Computed values

Task: estimate the LDA result for CdMnTe2 in I-42d (remark: not the ground state).
Answer: net magnetic moment μ 1.25 Bohr magnetons per atom

Task: estimate the r2SCAN result for InO9TlV4 in C2/m.
Answer: net magnetic moment μ 0.27 Bohr magnetons per atom

Task: estimate the PBE result for IrPd2V3 in Pmma.
Answer: net magnetic moment μ 0.02 Bohr magnetons per atom

Experiment gives Fe (Im-3m) a saturation moment per atom of 2.21 μB (α, bcc).
Q: What does RPBE give for bcc Fe in Im-3m?
A: The net magnetic moment μ is 2.30 Bohr magnetons per atom.

Q: What does HSE06 give for MoO6Sr2Ti in I4/m?
A: The net magnetic moment μ is 0.20 Bohr magnetons per atom.

Q: What does r2SCAN give for calcite-type BFeO3 in R-3c (ε = +1.6% along [0001], all other strain components zero) (remark: not the ground state)?
A: The net magnetic moment μ is 1.00 Bohr magnetons per atom.

Q: What does r2SCAN give for C2Sc3Tl2V3 in P-4m2?
A: The net magnetic moment μ is 0.56 Bohr magnetons per atom.

Q: What does LAK give for Mn2GaAlSn2 in P4mm (spins ferromagnetic)?
A: The net magnetic moment μ is 1.03 Bohr magnetons per atom.